DFT results

With r2SCAN, we obtain for orthorhombic TaPt<sub>2</sub>Zn<sub>2</sub> [Cmmm] a visible light transmittance of a 10 nm film of 32 %.

Calculations on monoclinic Rb<sub>2</sub>K<sub>2</sub>RhO<sub>4</sub> [C2/m] with r2SCAN + spin-orbit coupling yield a magnetocrystalline anisotropy constant of 1.05 MJ/m³ and a magnetic anisotropy ΔE of 1.2 meV per magnetic atom.

With r2SCAN, we obtain for hexagonal SmZnTl [P6<sub>3</sub>/mmc] an energy above the convex hull of 48 meV/atom and a formation enthalpy with spin-orbit coupling of -0.459 eV atom⁻¹.

With r2SCAN+U, we obtain for monoclinic Ni<sub>3</sub>Se<sub>4</sub>O<sub>10</sub>Cl<sub>2</sub> [C2/m] (at 300 K) a lattice thermal conductivity κ<sub>L</sub> in the a direction of 1.3 W m-1 K-1.